We ran HSE06 hybrid DFT on a Si vacancy with added H near the interface of SiO2 on the polar faces of 4H-SiC (3.2 Å into the 4H-SiC from its (0001) silicon-face interface with SiO₂ (interface 1)) (remark: one site in one model; shallow levels aren't counted; the passivant doesn't stay bonded at the defect; the defect moves or rebonds away from this site) and found that its most stable defect charge state at the valence-band edge of 4H-SiC is 3 e and its stable charge state at the CBM of 4H-SiC is -3 e.